First-principles data

Q: What does r²SCAN give for interstitial O at the coincidence interface of tetragonal MoSi2(110) with O-terminated α-quartz SiO2(0001) (most stable site, one solute atom per 1.59 nm², matched at 9:7 surface cells, rotated by 19°, SiO2 strained by 4.4% and 4%) (remark: an idealized interface, with no sites tried inside the SiO2; the partner has distorted)?
A: The minimum O-Si distance from the solute is 1.71 Å, the Bader charge of the O solute is -1.65 e and the Voronoi cell volume of the O solute is 15.5 Å3.